Calculated properties

the InPd3(311) surface in Pm-3m, No. 221 (6.0-Å-thick slab) was studied in DFT-PBEsol, where its density of states within about 0.2 eV of the Fermi level equals 0.717 states/eV per atom.
Within DFT-PBEsol, a neutral vacant Mg site (next to 4 In and 4 Mg) in In8Mg3Ca3 in C2/m, No. 12 (28-atom cell, chemical potentials of the pure elements) is found to have a defect formation energy of 0.7 eV.
Ba substituting for Y in orthorhombic LaYO3 in Pnma (12.5% Ba) was studied in optB88-vdW, where its theoretical widest gap near the Fermi level equals 3.827 eV and its theoretical gap between filled and empty levels equals 0.263 eV.
Within MACE-MPA-0 (machine-learned potential), InLaMgSiO6 in I-4, No. 82 (remark: doubtful: the cell and its end members may not have kept one structure) is found to have an energy of mixing from MgLa2SiO6 and MgIn2SiO6 in the I4/m structure of 14.46 meV/atom.
Zr3TiN in C2/m was studied in PET-OMat-S (machine-learned potential), where its volume equals 18 Å³/atom.
Within DFT-r2SCAN, neutral interstitial C in MnHf4 in I4/m, No. 87 (25-atom simulation cell) is found to have a density of states within about 0.4 eV of the Fermi level of 0.824 states/eV per atom.
A neutral P-on-Al antisite in Al4Sb3P in P-43m (32-atom cell) was studied in evGW0@r2SCAN, where its theoretical widest gap near the Fermi level equals 0.734 eV and its theoretical gap between filled and empty levels equals 0.734 eV.
Bi at the Se position in 1T-stannic selenide in P-3m1, No. 164 (sublattice concentration 1/18) was studied in PET-OMat-S+D3(BJ) (machine-learned potential) (remark: doubtful: it relaxed to a cell whose proportions differ from the given one's by over 8%), where its substitution energy equals 1.2 eV.
Within r2SCAN+rVV10, a neutral vacant Mo site in Mo2TaZrS8 in P-6m2, No. 187 (36-atom cell, chemical potentials of the pure elements) is found to have a defect formation energy of 5.9 eV.
Within DFT (LDA), Cl at the Se position in Sc5CSe4 in I4/m, No. 87 (sublattice concentration 1/12) is found to have a density of states within about 0.4 eV of the Fermi level of 0.503 states/eV per atom.
Cu substituting for Fe in FeCo4Ga3 in P4/mmm (1 in 4) was studied in DFT-r2SCAN (remark: doubtful), where its lattice constant a equals 2.886 Å, its lattice constant c equals 11.13 Å, its mean distance from the doped site to its 8 nearest neighbours equals 2.472 Å and its change in volume per atom equals 0.155 %.
Within vdW-DF2, the (010) surface of K2S2O5 in P21/m (9.2 Å film) (remark: doubtful: it includes the strain energy of another functional's geometry) is found to have a surface energy of 0.4 J/m2.
Co4Fe in I4/m, No. 87 was studied in DFT-r2SCAN, where its volume equals 11 Å³/atom.
ordered Mg0.75Hg0.25Se0.75Te0.25 in Pm, No. 6 was studied in r2SCAN+D3(BJ), where its theoretical band gap equals 1.5 eV.
Within DFT-r2SCAN, a neutral vacant Sn site in Sn2GaY6 in P-62m, No. 189 (27-atom simulation cell) is found to have a mean outward shift of the defect site's first shell of neighbours of 0.047 Å and a largest shift of a host atom of 0.184 Å.
Within rSCAN, the Pb3Mg2S3Se2(11-20) surface in R-3m, No. 166 (8.0-Å-thick slab) is found to have a theoretical band gap of 2.2 eV.
Within SG4, Zn3AuPdNi in I4/mmm, No. 139 is found to have a density of states within about 0.4 eV of the Fermi level of 0.325 states/eV per atom.
Within DFT-HSE06, the GaAgPtMg(110) surface in F-43m, No. 216 (4.5-Å-thick slab) is found to have a work function of 3.6 eV.
Within PET-MAD-S 1.6 (machine-learned potential), Hf2MoZn2 in Cmmm is found to have a lowest optical phonon at the zone centre (negative if imaginary) of 51.25 cm⁻¹.
Within DFT-r2SCAN, Sn2Ti6ZrSi2 in R3m, No. 160 is found to have a density of states within about 0.4 eV of the Fermi level of 0.936 states/eV per atom and an energy of mixing from ZrTi6Sn4 and ZrTi6Si4 in the R-3m structure of 48.94 meV/atom.
Within DFT-r2SCAN, the (10-10) surface of Pt5Ni in P-62m (8.1 Å film) is found to have a theoretical band gap of 0.0 eV.
Within DFT-PBEsol, ZnCo2Y in R3m, No. 160 is found to have a longitudinal speed of sound in a polycrystal of 4.863 km/s, a transverse speed of sound in a polycrystal of 2.604 km/s and an elastic Debye temperature of 341.1 K.
Within DFT-PBEsol, TiRb2Cl4Br2 in I4/mmm, No. 139 is found to have a theoretical smallest direct gap of 1.764 eV.
Within DFT-HSE06, a neutral Pd antisite on the In site (4-fold site) in In3ZnPd4Ba2 in C222, No. 21 (30-atom cell, chemical potentials of the pure elements) (remark: doubtful: it includes the strain energy of another functional's geometry) is found to have a defect formation energy of 0.4 eV.